Computed values

Crystal; Symmetry; Case; Functional; Remark; Result
alpha-cristobalite SiO₂ (101) surface, single silanol coverage 4.9 /nm²; -; "reaction O-Hf(C5H5)(NMe2)2* + NH3 → O-Hf(NH2)(NMe2)2* + CpH (co-reactant's ligand exchange; following O-H* + HfCp(NMe2)3 → O-Hf(C5H5)(NMe2)2* + HNMe2; the grafted Hf is bonded to one O of the surface), 1.63 nm² supercell"; r²SCAN+rVV10; -; "difference in zero-point energy between the transition state and the adsorbed state -0.19 eV; zero-point vibrational energy (ZPVE) correction to the TS energy, relative to the separated reactants -0.09 eV; zero-point energy correction to the adsorption energy before reaction 0.10 eV; zero-point energy correction to the reaction energy from the separated reactants to the separated products -0.04 eV"
the reaction Al(CH3)F* → Al(CH3)* + F* on Al/Ni-terminated NiAl(110); -; -; RPBE//rev-vdW-DF2; this method puts whole depositions too far uphill; reaction energy relative to isolated adsorbed species, without coadsorbate interactions 0.68 eV
RuCp2 adsorbed on bare NiSi(010), in the setting Pnma, whose b is the shortest axis; -; coverage 0.89 per nm², intact; r²SCAN+rVV10; "the thin slab distorts; the surface is metastable, as it has a lower form; at best metastable, as a reacted form is lower in r2SCAN+rVV10"; "minimum non-bonding separation of adsorbate H from surface Ni 2.34 Å; maximum change in Ru–C bond length upon adsorption 0.021 Å"
initially unpassivated silver (111) surface with iodine adsorbed to an areal density of 6.9 atoms/nm²; -; 0.86 nm² supercell; rev-vdW-DF2//r²SCAN+rVV10; "a rebuilt layer, which a real surface needn't reach; r2SCAN+rVV10 missed its lab check on level shifts"; "electronic work function 5.56 eV; shift in work function (ΔΦ) caused by the surface modification 0.82 eV"
amorphous-phase In₂O₃; -; "O atom (bonded to 3 In; 3.91 Å from the defect) at interstitial H (charge +1; as a hydroxyl; nearest metals In at 2.5 Å, In at 2.5 Å, In at 2.6 Å, In at 2.7 Å and In at 2.8 Å)"; r2SCAN; "such values missed their lab check; a learned potential made the glass"; "¹⁷O quadrupole coupling constant (C_Q) 5.37 MHz; electric-field-gradient (EFG) asymmetry η 0.46"
4H-SiC; -; molybdenum in an interstitial position, total magnetization (μB): 1 for q = +1, 0 for q = 0; r2SCAN; such energies were too low in their lab check; "vertical emission energy for recombination of a conduction band electron with the defect in charge state +1 0.74 eV; Franck-Condon photoionization energy for electron release from charge 0 1.48 eV; vertical optical emission energy, defect to valence band, charge 0 before capture 1.12 eV; vertical hole photoionization energy of the defect in charge state +1 1.87 eV"
zinc-blende Si₀.₅Ge₀.₅; F4̄3m; hydrogen–hydrogen defect pair (Hᵢ–Hᵢ), ordered alloy, q = 0; r2SCAN; -; "average Bader charge of 2 Si atoms 2.4 Å from the defect center 0.36 e; average Bader charge of 2 Si atoms 2.5 Å from the defect center 0.33 e; average Bader charge of 6 Ge atoms 2.8 Å from the defect center -0.32 e; average Bader charge of 4 Si atoms 4.6 Å from the defect center 0.35 e; average Bader charge of 2 Ge atoms 4.8 Å from the defect center -0.37 e"
gaseous GeOF2; -; name: difluorooxogermanium; B2GP-PLYP-D3(BJ)//ωB97X-D3(BJ); not checked against measurements; "IP_ad 11.53 eV; electron affinity (vertical) 1.07 eV; adiabatic electron affinity EA_ad 2.41 eV"
PdAl; P213; 0.2 at.% excess Al; r²SCAN + transition-state theory with r²SCAN vibrations; this method missed its lab check on diffusion in compounds; "Arrhenius activation energy of the mass-transport diffusion coefficient of complete formula units (not a tracer coefficient) at 300 °C 3.08 eV; log10 D of whole formula units (D in cm²/s, net transport, not tracer) at 100 °C -42.4; log10 D of whole formula units (D in cm²/s, net transport, not tracer) at 300 °C -27.9; log10 D of whole formula units (D in cm²/s, net transport, not tracer) at 400 °C -23.9; D0 for net transport of whole formula units (not tracer) 0.1 cm²/s; activation volume ΔV* of the net-transport diffusion coefficient of complete formula units (not a tracer coefficient) 0.49 atomic volumes"
a-TiO₂ with an OH site density of 4.1 sites/nm²; -; "tetrakis(dimethylamido)hafnium adsorbed on a full inhibitor layer of pyridine (bound by pyridine + H* → C5H6N*; 1.4 per nm²), less one molecule per cell,, surface cell area 1.46 nm²"; rev-vdW-DF2//r²SCAN+rVV10; "not checked against measurements; one patch of a glass that a learned potential made"; molecular adsorption energy (negative if bound) -1.79 eV
clean (0001) facet of Co; -; "reaction BuPO3H2 → O2P(OH)Bu* + H* (by O-H scission; BuPO3H2 = butylphosphonic acid), surface cell area 1.47 nm²"; r²SCAN+rVV10; this method missed its lab check on barriers; "Ea from the adsorbed state 0.32 eV; transition-state level, with the zero of energy at the separated reactants -1.43 eV"
Ag substituting for Ti at the (011) twin boundary in C54 TiSi2; -; 0.88 solute atoms per nm², with a the shortest axis and c the longest; r²SCAN + Landauer transport; "this method missed its lab check on pure metals' clean boundaries; may not be converged"; "ΔγGB (specific resistance change from the clean GB) 0.457 fΩ m²; Sharvin-corrected specific resistance 1.28 fΩ m²; average electron reflection coefficient 44.0 %; area-normalized Landauer conductance 0.3427 ×10¹⁵ S/m²"